DFT results

- CsGaBi₂Sb₂ (Pnma, No. 62): r²SCAN+rVV10 bulk modulus 25 GPa
- CoFe₂S₃(010) surface (Imm2, No. 44): r2SCAN ionization energy 5.40 eV
- half-Heusler TaIrGe, gap: own, wavelength: 365, period: 100, width: 30, height: 150: Meep, on r²SCAN with the gap of VASP's r²SCAN WGP ER (λ = 365 nm) 50.1 dB, TM transmittance of the wire-grid polarizer at 365 nm 56 %
- Re₂PS₄I₂(011̄) surface (P1̄, No. 2): r²SCAN+rVV10 surface energy σ 0.33 J m⁻²
- TlSr₆Ag₃Te₁₄(0001) surface (P6₃/mcm, No. 193): r²SCAN+rVV10 (remark: may be polar) surface energy σ 0.56 J m⁻²
- ErCuO2 (P63/mmc): r²SCAN+U volume per atom 14.8 Å3/atom
- MgNiO2 (P4/mmm), temperature: 300: Boltzmann equation in PET-OMat, on a structure that the potential relaxed and DFT didn't directionally averaged lattice contribution to the thermal conductivity at room temperature (MLFF + BTE) 23.41 W/m-K, maximum directional lattice thermal conductivity κ_lat at room temperature (BTE with MLIP force constants) 23.90 W/m-K, lattice thermal conductivity along the least conductive direction at room temperature (BTE, machine-learned potential) 22.43 W/m-K, ratio of maximum to minimum directional lattice thermal conductivity at room temperature from the Boltzmann transport equation with a machine learning interatomic potential 1.07, average lattice thermal conductivity without isotope scattering at room temperature from the Boltzmann transport equation with a machine-learned interatomic potential 24.17 W/m-K, mode-averaged relative phonon linewidth ⟨Γ/ω⟩ (MLFF + BTE, 300 K) 1.50 %
- YIn₅N₆ (P31m, No. 157), temperature: 300, grain: 50: Boltzmann equation in PET-MAD, on a structure that the potential relaxed and DFT didn't off-diagonal share of the lattice thermal conductivity at room temperature in an MLIP-based BTE calculation 1.00 %, relative contribution of four-phonon processes to the scattering of heat-carrying modes at room temperature, from the Boltzmann transport equation with a machine-learned potential 6.0 %, MFP below which phonons contribute 50% of κ_lat at room temperature (ML potential, BTE) 110.6 nm, lattice thermal conductivity along the a axis at room temperature from the Boltzmann transport equation with a machine learning interatomic potential 46.75 W/m-K, lattice thermal conductivity κ_b at room temperature from BTE calculations with an ML potential 46.75 W/m-K, lattice thermal conductivity along [001] at room temperature obtained by solving the BTE with MLIP force constants 50.01 W/m-K